DFT results

At the r²SCAN+rVV10 level, ZnGa4As4S (space group No. 160) shows a shear modulus μ of 45 GPa and a modulus of elasticity in tension of 113 GPa.
According to DFT-r2SCAN, LaTiSbO6 (space group P312) has a ΔH_f of -2.84 eV/atom.
At the r²SCAN+U, at 300 K with vibrations level, NiGeF6 (space group No. 148) shows a r2SCAN+U volume at 300 K including vibrational effects of 11.78 A^3/atom.
According to phonons at Γ and the response to a field (r²SCAN+rVV10), Cu2MgGeTe4 (space group No. 121) (temperature: 600, carriers: holes, doping: 19) has an ε_static as supplied to AMSET of 13.9 and an effective polar-mode energy E_po of 28 meV.
At the r²SCAN+U+rVV10 level, Y3WO7 (space group No. 63) shows a ΔH_f of -3.47 eV/atom.
At the r²SCAN+rVV10 level, BiHg2I2 (space group No. 14) shows a total magnetic moment per atom of 0.00 μB/atom.
At the r²SCAN+U level, nickel(II) metaphosphate (NiP2O6) (space group No. 15) shows a shear modulus μ of 47 GPa and a modulus of elasticity in tension of 118 GPa.
At the G0W0 from r²SCAN level, Ru2Si (space group Pnma) shows an excited-electron lifetime at 2 eV from one-shot GW of 4.6 fs, an inelastic mean free path (IMFP) of 2 eV electrons from G₀W₀ of 1.6 nm, an inelastic mean free path (IMFP) of 5 eV electrons from G₀W₀ of 1.1 nm, an inelastic lifetime τ of 2 eV holes in the G0W0 approximation of 3.4 fs and a hole IMFP at 2 eV (G0W0) of 0.8 nm.